DFT results

PdSeS in P212121, carriers: electrons / HSE06 hybrid DFT / min[E_CB2(k) − E_CB1(k)] for k near the CBM (HSE06, up to 5 eV) 0.04 eV / limited electron density-of-states effective mass (HSE06) 1.09 m_0